wurtzite aluminum nitride, beryllium–silicon defect pair (BeAl–SiAl), charge +1, Cs symmetry, atom: the defect's Be, with 3 N as neighbours | r2SCAN | on-site force constant (stiffest axis, with all other atoms held): 14.8 eV/Å² | on-site force constant (middle axis, with all other atoms held): 11.6 eV/Å² | on-site force constant (softest axis, with all other atoms held): 6.89 eV/Å²
θ-Al2O3 in C2/m, Si on Al's site next to Si on Al's site, charge 0, Cs symmetry, atom: the other of the defect's two Si, with 4 O and 1 Si as neighbours | r2SCAN | on-site force constant (stiffest axis, with all other atoms held): 32.1 eV/Å² | on-site force constant (middle axis, with all other atoms held): 28.6 eV/Å² | on-site force constant (softest axis, with all other atoms held): 20.6 eV/Å²
2H-tungsten diselenide, oxygen–vacancy defect pair (OSe–VW), 2H polytype, at the measured lattice, charge -2, C1 but nearly Cs symmetry, atom: the defect's O, with 2 W as neighbours | r2SCAN (remark: the ground state's spin is unsure) | on-site force constant (stiffest axis, with all other atoms held): 20.2 eV/Å² | on-site force constant (middle axis, with all other atoms held): 12.1 eV/Å² | on-site force constant (softest axis, with all other atoms held): 5.28 eV/Å²
4H-silicon carbide, gallium–silicon defect pair (GaSi–SiC), 4H polytype, charge 0, Cs symmetry, atom: the defect's Si, with 3 Si and 1 Ga as neighbours | r2SCAN | on-site force constant (stiffest axis, with all other atoms held): 27.5 eV/Å² | on-site force constant (middle axis, with all other atoms held): 25.6 eV/Å² | on-site force constant (softest axis, with all other atoms held): 17.8 eV/Å²
zincblende gallium(III) arsenide, beryllium–lithium defect pair (Be<sub>Ga</sub>–Li<sub>i</sub>), charge 0, C3v symmetry, atom: the defect's Be, with 4 As and 1 Li as neighbours | r2SCAN (remark: may depend on the cell's size and k-points) | on-site force constant (stiffest axis, with all other atoms held): 9.89 eV/Å² | on-site force constant (middle axis, with all other atoms held): 5.15 eV/Å² | on-site force constant (softest axis, with all other atoms held): 5.14 eV/Å²
wurtzite gallium(III) nitride, silicon–fluorine defect pair (Si<sub>Ga</sub>–F<sub>i</sub>), charge 0, Cs symmetry, atom: the defect's Si, with 1 F and 4 N as neighbours | r2SCAN (remark: further local modes may be missing) | on-site force constant (stiffest axis, with all other atoms held): 26.4 eV/Å² | on-site force constant (middle axis, with all other atoms held): 25.3 eV/Å² | on-site force constant (softest axis, with all other atoms held): 24.5 eV/Å²